Calculated properties

LaAg2TeO6 (P21/c) was studied in r²SCAN, where its site-projected magnetic moment of Ag equals 0.22 μ_B.
Fe4Ni (I4/m) was studied in r²SCAN, where its site-projected magnetic moment of Fe equals 2.88 μ_B and its site-projected magnetic moment of Ni equals 1.00 μ_B.
CaLa3Ni14 (R3m) was studied in r²SCAN, where its site-projected magnetic moment of Ca equals -0.04 μ_B.
Within r²SCAN, Ti3Ta2Co2 (C2/m) is found to have a site-projected magnetic moment of Co of 0.55 μ_B.
Fe4Co5 (I4/mmm) was studied in r²SCAN, where its site-projected magnetic moment of Fe equals 2.96 μ_B.
CoV5O12 (P1) was studied in r2SCAN+U, where its site-projected magnetic moment of Co equals 2.58 μ_B.
Sc2VNi9 (P4/mmm) was studied in r²SCAN, where its site-projected magnetic moment of V equals -0.05 μ_B.
Ba2InTcO6 (Fm-3m) was studied in r²SCAN, where its site-projected magnetic moment of Tc equals 1.15 μ_B and its site-projected magnetic moment of O equals 0.04 μ_B.
Within r2SCAN+rVV10, VSb3Se8 (R-3m) is found to have a site-projected magnetic moment of V of 1.73 μ_B.
Within r²SCAN, Co3FeS8 (R-3) is found to have a site-projected magnetic moment of Co of 1.06 μ_B and a site-projected magnetic moment of Fe of -0.07 μ_B.
Within r2SCAN+U+rVV10, Cs3CuCl5 (I422) is found to have a site-projected magnetic moment of Cu of 0.63 μ_B.
Within r²SCAN, KAgInF6 (C2) is found to have a site-projected magnetic moment of Ag of 0.59 μ_B.
Within r²SCAN, Hf6CoGa2 (P-62m) is found to have a site-projected magnetic moment of Co of 0.08 μ_B.
Ti2TaCo3 (P4/mmm) was studied in r²SCAN, where its site-projected magnetic moment of Ti equals -0.23 μ_B and its site-projected magnetic moment of Ta equals 0.17 μ_B.
Within r²SCAN, AuCu3-type UIr3 is found to have a site-projected magnetic moment of U of 0.79 μ_B and a site-projected magnetic moment of Ir of -0.12 μ_B.
Within r²SCAN, GdYP2 (R-3m) is found to have a site-projected magnetic moment of Gd of 7.01 μ_B and a site-projected magnetic moment of P of -0.06 μ_B.